Calculated properties

Calculations on ThBrF (space group No. 129) with the learned potential PET-MAD, at its own relaxed structure and not DFT's yield a volume in a learned potential, at its own relaxed structure of 21.50 Å³ per atom, a formation energy in a learned potential, at its own relaxed structures of -2.352 eV per atom and an energy above rivals in a learned potential, at its own relaxed structures of 378 meV per atom.

With r2SCAN+rVV10, we obtain for Cu2ZrSeI4 (space group No. 79) a static dielectric constant of 17.

With DFT-r2SCAN, we obtain for NaCuAs (space group No. 129) a density of 4.85 g/cm³, an energy above competing phases of 19 meV/atom, a cohesive energy of 2.96 eV/atom and a states at Fermi level of 0.41 per eV per atom.

With r2SCAN+rVV10, we obtain for GeH2·NH3·H2O (space group No. 4) a volume of 10 Å³/atom.

With DFT-HSE06, we obtain for SrGaH5 (space group R-3c) a calculated least direct gap of 3.96 eV.

With DFT-r2SCAN, we obtain for CsBa2Nb3O10 (space group No. 123) an electronic permittivity of 4.40, a lowest optical vibration of 44 cm⁻¹ and a highest vibration at Γ, with the longitudinal shift of 951 cm⁻¹.

With DFT-HSE06, we obtain for CsAg3Se2 (space group No. 12) a calculated least direct gap of 0.98 eV.

With DFT-HSE06, we obtain for Na2PtTe2 (space group Immm) a calculated band gap of 1.1 eV.

Calculations on YRhB4 (space group No. 65) with r2SCAN, Reuss's bound at 300 K yield a Reuss bulk modulus at 300 K by r2SCAN of 210.6 GPa.

With DFT-r2SCAN, we obtain for PbAs (space group No. 225) a formation energy of 0.0 eV/atom.

With DFT-PBEsol, we obtain for RbIr4Si3 (space group P4/mmm) a resistivity at 300 K of a square wire 8 nm wide of 27.1 μΩ cm.

With DFT-HSE06, we obtain for InCrHf2Se6 (space group R-3) a calculated band gap of 1.2 eV.

Calculations on Ti3HgC (space group No. 221) with DFT-PBEsol yield a volume of 15 Å³/atom.

Calculations on YbCu (space group No. 63) with DFT-r2SCAN yield a density of 9.13 g/cm³, an energy above competing phases of -26 meV/atom, a cohesive energy of 3.18 eV/atom and a states at Fermi level of 0.86 per eV per atom.

Calculations on SrAlSn (space group P3m1) with DFT-r2SCAN yield a volume of 29 Å³/atom.

As measured, InS (orthorhombic, Pnnm) has a density of 5.2 g/cm³ (298 K). Calculations on InS (space group C2/m) with rev-vdW-DF2 yield a density of 5.16 g/cm³.